* hexagonal boron nitride, hydrogen in an interstitial position adjacent to a magnesium substitutional on boron (H_i–Mg_B), at the measured lattice, charge -1, spin 1/2, about Cs symmetry, nucleus: H with 1 N at 1.02 Å and 1 Mg at 2.07 Å, part of the defect, 4.12 Å from the atom with the most spin: DD-PBE0 on HSE06 geometries (remark: this charge is never the stable one) isotropic ¹H hyperfine coupling a -2.04 MHz, axial ¹H hyperfine coupling b (A∥ = a + 2b) 2.25 MHz, net spin on the atom (in its Voronoi cell) 0.003 electrons
* gaseous BMe2(hfac), name: (hexafluoroacetylacetonato)dimethylborane: binary-encounter-Bethe (BEB) theory on G0W0 levels//ωB97X-D3(BJ) (remark: not checked against measurements) electron energy at the peak of the ionization cross section 96 eV
* cubic magnesium oxide (MgO) (space group Fm-3m, no. 225), gallium substitutional on magnesium adjacent to an aluminum substitutional on magnesium (GaMg–AlMg), charge 0, atom: Al with 6 O at 1.93 to 2.00 Å, part of the defect: r2SCAN ΔSCF (remark: such values missed their lab check, which had only other elements) core-level Al 2p binding-energy shift (relative to Al on Mg's site at charge +1) -0.48 eV, initial-state part of the Al 2p shift (relative to Al on Mg's site at charge +1) -0.43 eV, final-state (screening) part of the Al 2p shift (relative to Al on Mg's site at charge +1) -0.05 eV
* non-crystalline In-Ga oxide of metal composition In:Ga = 2:1, In atom (bonded to 5 O at 2.04 to 2.28 Å), defect-free, quenched sample 8: r2SCAN with semicore states (remark: such values missed their lab check, which had only other elements; a learned potential made the glass) quadrupole coupling C_Q of ¹¹⁵In -209 MHz
* polar orthorhombic hafnium oxide (space group Pca2_1, no. 29), oxygen vacancy adjacent to an yttrium substitutional on hafnium (VO–YHf), charge +2, spin 1/2, on the O site with 3 Hf at a mean 2.10 Å, about C1 symmetry, nucleus: Hf with 7 O at 2.01 to 2.25 Å, 3.09 Å from the atom with the most spin: r2SCAN on HSE06 geometries (remark: the electron may be partly the host's own; the isotropic part lacks core polarization) isotropic ¹⁷⁷Hf hyperfine coupling a -6.67 MHz, axial ¹⁷⁷Hf hyperfine coupling b (A∥ = a + 2b) -0.18 MHz
* polar o-HfO2 co-doped on the cation sublattice with Ca (3.12%) and Ta (6.25%), stress-free, one quasi-random Hf29Ta2CaO64 cell, uniform polarization reversal with oxygen crossing the cation planes, through Pbcm: r2SCAN+rVV10 mean travel of the anions relative to the cations 0.688 Å, effective charge of an anion over its travel -2.04 e
* wurtzite aluminum nitride (space group P6_3mc, no. 186), silicon substitutional on aluminum adjacent to a lithium substitutional on aluminum (SiAl–LiAl), charge -1, atom: N with 1 Si at 1.70 Å, 2 Al at 1.86 to 1.87 Å and 1 Li at 2.10 Å, 1.7 Å from the defect: PBEsol ΔSCF on r2SCAN geometries (remark: such values missed their lab check) core-level N 1s binding-energy shift (relative to the perfect crystal) -0.70 eV
* wurtzite-phase AlN (0001) layer between two grounded Ni-terminated NiSi2 (001) contacts, 8 cation planes thick, fluorite-type NiSi2 strained to fit the film, abrupt single-domain model, polarized from bottom to top, with one N vacancy in the outermost layer at the top interface, one per 75 Å², neutral cell: PBEsol on r2SCAN+rVV10 geometries (remark: not checked against measurements; an electrode reconstructed) vacancy formation energy (relative to N2 at 0 K, uncorrected) 3.17 eV